otherwise unpassivated InP(110) surface, reaction SiH3* → SiH2* + H* (decomposition of an adsorbed fragment; the group's H moves to a surface P atom that is three or more bonds from its site, and its Si atom bonds to a surface In atom that is two bonds from its site) at two bonded surface atoms (In-SiH3 and P-H), lateral cell area of 1.47 nm²
functional: ωB97M-V//r2SCAN+rVV10
remark: r2SCAN+rVV10 missed its lab check on barriers
activation barrier: 1.97 eV
reverse barrier: 1.21 eV

(100) crystal plane of beta-phase ZrF₄, as a surface, ligand transfer F* + Al(CH3)2(OCH3) → OCH3* + AlF(CH3)2, which hands OCH3 to a top Zr atom (originally bonded to 6 F), A = 1.54 nm² per surface cell
functional: ωB97M-V//r2SCAN+rVV10
remark: r2SCAN+rVV10 missed its lab check on barriers; a higher saddle may lie on the way; a lower path may exist
activation barrier (from the adsorbed state): 0.38 eV
transition-state energy (relative to the separated reactants): -2.05 eV
reverse barrier (from the adsorbed products): 0.44 eV

Cl-passivated Si(001)-2×1, reaction P(SiH3)3(g) + Cl* → P(SiH3)2* + SiH3Cl(g) (exchange with a surface group; the two bonds swap partners) at a surface Si atom, lateral cell size 2.36 nm²
functional: RPBE//r2SCAN+rVV10
remark: not checked against measurements
activation barrier (from the adsorbed state): 2.72 eV
transition-state energy (relative to the separated reactants): 2.93 eV
reverse barrier (from the adsorbed products): 0.68 eV

bare monoclinic WO3(001), ligand transfer O* + Hacac → O-H* + acac*, which hands acac to a top W atom (originally bonded to 5 O), 1.08 nm² cell
functional: HSE06-D3(BJ)//r2SCAN+rVV10
remark: not checked against measurements; a higher saddle may lie on the way; a lower path may exist; its electronic state is in doubt; the saddle covers only part of the step; the saddle may be that of another motion
activation barrier (from the adsorbed state): 4.28 eV
transition-state energy (relative to the separated reactants): 3.11 eV
overall barrier (largest rise from any state to a later one): 4.28 eV

bixbyite-structured Y₂O₃ (111) surface without adsorbates, etch step *Y + *OH + HCl(g) → *Y-Cl + H2O(g) (HCl turning OH into H2O; once the site has reacted with 1 HCl), 1.94 nm² slab model
functional: HSE06-D3(BJ)//r2SCAN+rVV10
remark: not checked against measurements
activation barrier (from the adsorbed state): 0.47 eV
transition-state energy (relative to the separated reactants): 0.08 eV
reverse barrier (from the adsorbed products): 1.21 eV
overall barrier (largest rise from any state to a later one, desorption included): 0.60 eV

α-cristobalite SiO₂(101) with 4.9 single Si-OH groups per nm², reaction O-Mn(C5H5)* + H2 → O-MnH* + CpH (co-reactant's ligand exchange; following O-H* + MnCp2 → O-Mn(C5H5)* + CpH; the grafted Mn is bonded to one O and one OH of the surface), lateral cell area of 1.63 nm²
functional: r2SCAN+rVV10
remark: this method missed its lab check on barriers; a lower path may exist; a second program differs on some of this step's energies; the reference surface isn't in its lowest form; the reference surface relaxed to a lower form
activation barrier (from the adsorbed state): 1.09 eV
transition-state energy (relative to the separated reactants): 1.02 eV
reverse barrier (from the adsorbed products): 0.60 eV
overall barrier (largest rise from any state to a later one, desorption included): 1.27 eV

Si₀.₅Ge₀.₅(100)-(2×1) with its dimer atoms each bearing one Cl, etch step (*Ge)(*Si)GeCl2 + Cl(g) → (*Si)GeCl3 + *Ge• (Cl• breaking the Ge-Ge back bond; once the site has reacted with 1 Cl2), at a site where one Ge atom starts bonded to Cl at 2.18, Cl at 2.27, Si at 2.44, Ge at 2.53 Å, 1.22 nm² cell
functional: r2SCAN+rVV10
remark: this method missed its lab check on barriers; includes the strain of a crowded layer; one random arrangement of the alloy; semilocal DFT tends to lower or remove radicals' barriers; the saddle may be that of another motion
activation barrier (from the adsorbed state): 0.11 eV
reverse barrier: 1.77 eV

fluorinated (1̄11) facet of m-ZrO₂ carrying 18.0 F per square nanometre, ligand transfer F* + SiHCl(CH3)2 → H* + SiFCl(CH3)2, which hands H to a top Zr atom (originally bonded to 5 F and 3 O), A = 1.33 nm² per surface cell
functional: rev-vdW-DF2//r2SCAN+rVV10
remark: r2SCAN+rVV10 missed its lab check on barriers; the starting site has a lower form; the surface is metastable, as it has a lower form
activation barrier (from the adsorbed state): 1.06 eV
transition-state energy (relative to the separated reactants): 0.56 eV
reverse barrier (from the adsorbed products): 0.30 eV